Calculated properties

LaSc3S4 (space group Pm-3m, no. 221), +0.75% biaxial strain parallel to (001) by MACE-MPA-0 (machine-learned potential) → minimum optical phonon frequency ω_min at the Γ point (imaginary modes negative) 56.28 cm^-1
Cd5ZnS6 (space group P3m1, no. 156) by DFT (PBEsol) → cell volume per atom 23.8 Å³/atom